Calculated properties

At the B3LYP-D4/C-PCM level, the aqueous cleavage of the Ge-Ge bond of GeH2(GeH3)-GeH3 (a cluster model of germanium) by HO2⁻ (keeping its O-O bond) (3 further explicit waters, etchant at 1 mol/L, direct path with no adduct) (remark: this method missed its lab check; ωB97M-V's barriers for Ge and SiGe are far above those from measured etch rates) shows an increase in Gibbs energy at 25 °C across the pair of points setting the barrier in ωB97M-V of 106.6 kJ mol⁻¹.

According to PBE0-D3(BJ)//ωB97X-D3(BJ), the gas-phase dissociation Hf(CF3)(OMe)3 → Hf(CF3)(OMe)2 + OCH3 (remark: not checked against measurements) has a bond dissociation energy (BDE) at 0 K of 5.24 eV.

At the ωB97X-D3(BJ) level, gaseous VMe4⁺ (singlet, cation of: tetramethylvanadium) shows a ZPVE of 3.778 eV.

According to r2SCAN+SOC + Boltzmann transport with a constant mean free path, LuPd2Ge (space group Pnma) (r2SCAN structure, axes c < b < a) (remark: the same calculation in r2SCAN missed its lab check) has an ordinary R<sub>H</sub> (B ∥ a, B → 0, 295 K) of -1.66 ×10⁻¹⁰ m³/C, an ordinary R<sub>H</sub> (B ∥ b, B → 0, 295 K) of -3.05 ×10⁻¹⁰ m³/C, an ordinary weak-field Hall coefficient at 295 K with the field along the c axis (negative for electron-like carriers) of -11.2 ×10⁻¹⁰ m³/C and an ordinary ⟨R<sub>H</sub>⟩ (295 K, B → 0, orientation average) of -5.30 ×10⁻¹⁰ m³/C.

At the r2SCAN on HSE06 geometries level, an O vacancy defect in α-quartz SiO<sub>2</sub> (charge +1, spin 1/2, about C1 symmetry, nucleus: O with 2 Si at 1.61 Å, 3.58 Å from the atom with the most spin) (remark: this charge is never the stable one; in a test radical the isotropic part was over 25% off the all-electron value) shows a ¹⁷O isotropic hyperfine coupling constant of -4.03 MHz and an anisotropic part b of the ¹⁷O hyperfine interaction (A∥ = a<sub>iso</sub> + 2b) of -0.76 MHz.

According to DD-PBE0 on r2SCAN+rVV10 geometries, anatase TiO2 with 4 Ce for Ti in 8 formula units (one quasi-random cell, stress-free, space group P21) (remark: not checked against measurements; the anatase cell is probably only metastable; the anatase cell is partly reconstructed) has a calculated band gap E<sub>g</sub> of 3.32 eV.

At the r2SCAN+rVV10//rev-vdW-DF2 level, the sublimation 2 ZnCl2(s) → Zn2Cl4(g) (framework structure, space group Pna21, 4 formula units per primitive cell) (remark: the same calculation in rev-vdW-DF2 missed its lab check on differences between like compounds) shows a static sublimation energy without vibrational contributions of 215.8 kJ mol⁻¹ and a latent heat of sublimation at 298 K of 210.9 kJ mol⁻¹.

According to HSE06 on r2SCAN geometries, an O atom (bonded to 3 Ga; 3.52 Å from the defect) (the higher in coupling of 2 such) at an O vacancy (charge +2; the missing O was bonded to 3 Ga; nearest metals Ga at 1.9 Å, Ga at 2.0 Å, Ga at 2.1 Å, Ga at 2.7 Å and Ga at 2.9 Å) in amorphous Ga<sub>2</sub>O<sub>3</sub> (a-Ga<sub>2</sub>O<sub>3</sub>) (remark: such values missed their lab check; a learned potential made the glass) has a ¹⁷O quadrupolar coupling constant C_Q of 6.00 MHz.

According to rev-vdW-DF2, CCCHCHCC adsorbed on Al/Ni-terminated NiAl(110) (remark: this method missed its lab check) has an E<sub>form</sub> using CH<sub>4</sub> gas and H<sub>2</sub> gas as references of 8.87 eV.

At the PBEsol with a finer k-mesh on r2SCAN+rVV10 geometries level, a metal-ferroelectric-metal stack of (001)-oriented Pca2_1 Hf<sub>0.5</sub>Zr<sub>0.5</sub>O<sub>2</sub> and Si-terminated CoSi<sub>2</sub>(001) at zero bias (8 cation planes thick, ordered alloy, fluorite-type CoSi2 strained to fit the film, abrupt single-domain model, polarization counted from cubic fluorite, with 1 O removed for each outermost cation at its top interface, at the bottom electrode) (remark: the same calculation in r2SCAN+rVV10 missed its lab check; the electrode is strained by up to 5.1%; includes any change in the interface's bonding) shows an n-type Schottky barrier for P away from the electrode relative to P toward it of -0.24 eV.

According to r2SCAN, N at the O position in α-Al<sub>2</sub>O<sub>3</sub> (space group R-3c) (charge -1, C2 symmetry, local vibrational mode: the only one) (remark: its lab check passed, but had no case like this) has a ν<sub>harm</sub> of 950 cm⁻¹ and a harmonic wavenumber after ¹⁴N → ¹⁵N isotopic substitution at the defect N atom of 927 cm⁻¹.

According to optB88-vdW//rev-vdW-DF2, Co(PF<sub>3</sub>)<sub>4</sub>(ads) on (Co,Si)-terminated CoSi(100) (Si precoverage = 12.8 atoms/nm²) (1.56 nm² cell) (remark: the same calculation in rev-vdW-DF2 missed its lab check on clean surfaces) has an energy of formation from Co(s), HF(g), PH<sub>3</sub>(g) and H<sub>2</sub>(g) of -9.54 eV.

According to LC-ωPBE-D3(BJ)/SMD//B3LYP-D4, Si–O bond cleavage in Si(OSiH<sub>3</sub>)(OH)<sub>2</sub>-OSiH<sub>3</sub> (a cluster model of SiO<sub>2</sub>) by HF together with H<sub>3</sub>O⁺ in aqueous solution (3 further explicit waters, etchant at 1 mol/L, its parts already together, associative path) (remark: this method missed its lab check; the change with temperature is unreliable) has a log10(k<sub>Eyring</sub>/s⁻¹) per bond at 80 °C with 1 mol/L pre-associated etchant of 0.3.

At the transition-state theory on r2SCAN-D4//ωB97M-V level, the gas-phase reaction Zr(nPr)4 → ZrH(nPr)3 + propene (remark: not checked against measurements; the saddle lies below the separated products) shows a log10 k∞ (s⁻¹) at 200 °C of 1.6, a log10 k∞ (s⁻¹) at 300 °C of 3.5 and a log10 k∞ (s⁻¹) at 400 °C of 4.8.

According to HSE06, Y at the Ge position in α-GeTe (remark: a further charge may be stable; this method missed its lab check) has a most positive stable charge of 1 e and a lowest stable charge state q of 0.00 e.

At the PBEsol on rescaled r2SCAN geometries level, a free-standing 0.62 nm thick (100) film of Ag (space group Fm-3m) (3 atomic layers, 300 K, current along [001]) (remark: not checked against measurements) shows a width-normalised Sharvin conductance G<sub>Sh</sub>/W of 7.32 G₀/nm, a ballistic conductance per unit cross-sectional area of 0.933 ×10¹⁵ S/m², an area-normalized ballistic conductance relative to bulk of 1.07 and a ratio of electrical conductivity to that of the bulk for a common constant relaxation time of 0.951.